Task: estimate the DFT (r2SCAN) result for a Ga atom (bonded to 4 O; 3.35 Å from the defect) at interstitial H (charge -1; as H on metal; nearest metals Ga at 1.5 Å, Ga at 2.7 Å, Ga at 2.9 Å, In at 3.2 Å and Ga at 3.3 Å) in a-InGaO (In:Ga = 1:5) (remark: not checked against measurements; a learned potential made the glass; usually not the lowest form at this charge; includes a lasting rearrangement of the glass; without the cell's charged background, about 0.2 eV higher per unit of positive charge; with the core hole its sign may differ).
Answer: initial-state gallium 1s core-electron binding energy minus its mean value in the film without defects 0.32 eV and initial-state Ga 1s core-level binding energy shift relative to the same atom in the defect-free structure -0.06 eV

Q: What does DFT (r2SCAN) give for a Ga atom (bonded to 4 O; 3.41 Å from the defect) at an O vacancy (charge 0; the missing O was bonded to 1 In and 2 Ga; nearest metals In at 1.2 Å, Ga at 1.6 Å, Ga at 3.2 Å, Ga at 3.3 Å and Ga at 3.4 Å) in amorphous oxide with a metal composition of In:Ga:Zn = 1:4:1 (remark: not checked against measurements; a learned potential made the glass; includes a lasting rearrangement of the glass; with the core hole its sign may differ)?
A: The initial-state gallium 1s core-electron binding energy minus its mean value in the film without defects is 0.05 eV and the initial-state Ga 1s core-level binding energy shift relative to the same atom in the defect-free structure is -0.20 eV.